First-principles data

Formula & Space group & Theory & Formation energy [eV per atom] \\
\hline
ScAl & Pm$\bar{3}$m, No. 221 & optB86b-vdW on r²SCAN geometries & -0.48 \\